DFT results

Within r2SCAN meta-GGA, a Ga atom (bonded to 4 O; 2.74 Å from the defect) at an O vacancy holding one H (charge +1; as H on metal; the missing O was bonded to 1 In and 2 Ga; nearest metals Ga at 1.7 Å, In at 2.2 Å, Ga at 2.8 Å, Ga at 3.0 Å and Ga at 3.3 Å) in amorphous indium gallium oxide with an atomic In:Ga ratio of 1:5 (remark: not checked against measurements; a learned potential made the glass; includes a lasting rearrangement of the glass; without the cell's charged background, about 0.2 eV higher per unit of positive charge; with the core hole its sign may differ) is found to have an initial-state Ga 1s binding-energy shift (relative to its element's mean in the defect-free film) of 0.12 eV and an initial-state Ga 1s binding-energy shift (relative to the same atom without the defect) of 0.16 eV.

Within r2SCAN meta-GGA, a Ga atom (bonded to 5 O; 3.51 Å from the defect) at an O vacancy holding one H (charge +1; as H on metal; the missing O was bonded to 3 Ga; nearest metals Ga at 1.9 Å, Ga at 2.0 Å, Ga at 2.3 Å, Ga at 3.4 Å and Ga at 3.4 Å) in amorphous Ga-Zn oxide (Ga:Zn = 5:1) (remark: not checked against measurements; a learned potential made the glass; without the cell's charged background, about 0.2 eV higher per unit of positive charge; with the core hole its sign may differ) is found to have an initial-state Ga 1s binding-energy shift (relative to its element's mean in the defect-free film) of 0.15 eV and an initial-state Ga 1s binding-energy shift (relative to the same atom without the defect) of 0.09 eV.

A Ga atom (neighbours O at 1.82, 1.84 and 1.90 Å; H at 1.57 Å; nearest metal In at 3.04 Å; 1.57 Å from the defect) at an O vacancy holding one H (charge +1; as H on metal; the missing O was bonded to 2 In and 2 Ga; nearest metals In at 1.9 Å, Ga at 2.0 Å, In at 2.1 Å, Ga at 2.9 Å and Ga at 3.6 Å) in amorphous indium gallium oxide with an atomic In:Ga ratio of 2:1 was studied in r2SCAN meta-GGA (remark: not checked against measurements; a learned potential made the glass; includes a lasting rearrangement of the glass; without the cell's charged background, about 0.2 eV higher per unit of positive charge; with the core hole its sign may differ), where its initial-state Ga 1s binding-energy shift (relative to its element's mean in the defect-free film) equals 0.10 eV and its initial-state Ga 1s binding-energy shift (relative to the same atom without the defect) equals 0.14 eV.

Within r2SCAN meta-GGA, a Ga atom (bonded to 4 O; 3.36 Å from the defect) at an O vacancy holding two H (charge +2; as one H on metal and a hydroxyl; the missing O was bonded to 2 Ga and 1 Zn; nearest metals Ga at 1.5 Å, Zn at 2.4 Å, Ga at 2.5 Å, Zn at 3.1 Å and Zn at 3.3 Å) in amorphous Ga-Zn oxide (Ga:Zn = 1:1) (remark: not checked against measurements; a learned potential made the glass; without the cell's charged background, about 0.2 eV higher per unit of positive charge; with the core hole its sign may differ) is found to have an initial-state Ga 1s binding-energy shift (relative to its element's mean in the defect-free film) of 0.00 eV and an initial-state Ga 1s binding-energy shift (relative to the same atom without the defect) of -0.12 eV.

Within r2SCAN meta-GGA, a Ga atom (bonded to 5 O; 3.90 Å from the defect) at an O vacancy holding one H (charge -1; as H on metal; the missing O was bonded to 3 Ga; nearest metals Ga at 1.6 Å, In at 2.2 Å, Ga at 2.3 Å, Ga at 2.9 Å and Ga at 3.4 Å) in amorphous In-Ga oxide (In:Ga = 1:2) (remark: not checked against measurements; a learned potential made the glass; metals trap two of the electrons, and in HSE06 such forms are almost never as stable as charge +1; without the cell's charged background, about 0.2 eV higher per unit of positive charge; with the core hole its sign may differ) is found to have an initial-state Ga 1s binding-energy shift (relative to its element's mean in the defect-free film) of -0.16 eV and an initial-state Ga 1s binding-energy shift (relative to the same atom without the defect) of -0.03 eV.

A Ga atom (bonded to 4 O; 3.67 Å from the defect) at an O vacancy (charge +2; the missing O was bonded to 2 In and 2 Ga; nearest metals Ga at 2.4 Å, In at 2.5 Å, Ga at 2.6 Å, In at 2.9 Å and In at 3.6 Å) in non-crystalline In–Ga–Zn oxide with [In]:[Ga]:[Zn] = 2:3:1 was studied in r2SCAN meta-GGA (remark: not checked against measurements; a learned potential made the glass; without the cell's charged background, about 0.2 eV higher per unit of positive charge; with the core hole its sign may differ), where its initial-state Ga 1s binding-energy shift (relative to its element's mean in the defect-free film) equals -0.32 eV and its initial-state Ga 1s binding-energy shift (relative to the same atom without the defect) equals 0.25 eV.

Within r2SCAN meta-GGA, a Ga atom (neighbours O at 1.77, 1.84, 1.89 and 1.93 Å; nearest metal Ga at 3.11 Å; 2.41 Å from the defect) at interstitial H (charge +1; as a hydroxyl; nearest metals Ga at 2.4 Å, Ga at 2.5 Å, Ga at 2.7 Å, Ga at 3.0 Å and Ga at 3.5 Å) in amorphous Ga2O3 (remark: not checked against measurements; a learned potential made the glass; includes a lasting rearrangement of the glass; without the cell's charged background, about 0.2 eV higher per unit of positive charge; with the core hole its sign may differ) is found to have an initial-state Ga 1s binding-energy shift (relative to its element's mean in the defect-free film) of -0.36 eV and an initial-state Ga 1s binding-energy shift (relative to the same atom without the defect) of 0.20 eV.

Within r2SCAN meta-GGA, a Ga atom (bonded to 4 O; 3.75 Å from the defect) at an O vacancy (charge +2; the missing O was bonded to 2 Ga and 1 Zn; nearest metals Zn at 2.2 Å, Ga at 2.7 Å, Ga at 3.3 Å, Ga at 3.5 Å and Zn at 3.5 Å) in amorphous Ga-Zn oxide (Ga:Zn = 2:1) (remark: not checked against measurements; a learned potential made the glass; without the cell's charged background, about 0.2 eV higher per unit of positive charge; with the core hole its sign may differ) is found to have an initial-state Ga 1s binding-energy shift (relative to its element's mean in the defect-free film) of -0.29 eV and an initial-state Ga 1s binding-energy shift (relative to the same atom without the defect) of -0.09 eV.

A Ga atom (bonded to 4 O; 3.54 Å from the defect) at interstitial H (charge -1; as H on metal; nearest metals In at 1.8 Å, Zn at 2.1 Å, Ga at 2.7 Å, Zn at 3.1 Å and Ga at 3.5 Å) in non-crystalline In–Ga–Zn oxide with [In]:[Ga]:[Zn] = 3:2:1 was studied in r2SCAN meta-GGA (remark: not checked against measurements; a learned potential made the glass; usually not the lowest form at this charge; without the cell's charged background, about 0.2 eV higher per unit of positive charge; with the core hole its sign may differ), where its initial-state Ga 1s binding-energy shift (relative to its element's mean in the defect-free film) equals -0.19 eV and its initial-state Ga 1s binding-energy shift (relative to the same atom without the defect) equals -0.34 eV.

A Ga atom (with a share of the trapped electrons; neighbours O at 1.83, 1.89 and 1.90 Å; nearest metal Zn at 2.58 Å; 1.59 Å from the defect) at an O vacancy (charge 0; the missing O was bonded to 1 Ga and 2 Zn; nearest metals Zn at 1.3 Å, Ga at 1.6 Å, Zn at 1.7 Å, Zn at 3.4 Å and Ga at 3.5 Å) in amorphous gallium zinc oxide with an atomic Ga:Zn ratio of 1:2 was studied in r2SCAN meta-GGA (remark: not checked against measurements; a learned potential made the glass; with the core hole its sign may differ), where its initial-state Ga 1s binding-energy shift (relative to its element's mean in the defect-free film) equals 0.02 eV and its initial-state Ga 1s binding-energy shift (relative to the same atom without the defect) equals 0.50 eV.

A Ga atom (bonded to 4 O; 3.22 Å from the defect) at an O vacancy holding two H (charge 0; as two H on metals; the missing O was bonded to 1 Ga and 3 Zn; nearest metals Zn at 1.7 Å, Zn at 2.0 Å, Ga at 2.3 Å, Zn at 2.9 Å and Ga at 3.2 Å) in non-crystalline In–Ga–Zn oxide with [In]:[Ga]:[Zn] = 1:3:2 was studied in r2SCAN meta-GGA (remark: not checked against measurements; a learned potential made the glass; with the core hole its sign may differ), where its initial-state Ga 1s binding-energy shift (relative to its element's mean in the defect-free film) equals 0.21 eV and its initial-state Ga 1s binding-energy shift (relative to the same atom without the defect) equals 0.09 eV.